Compound & Symmetry & Functional & Calculated E_gap [eV] \\
\hline
V2ReAl & P4_2/mmc & PBEsol & 0.00 \\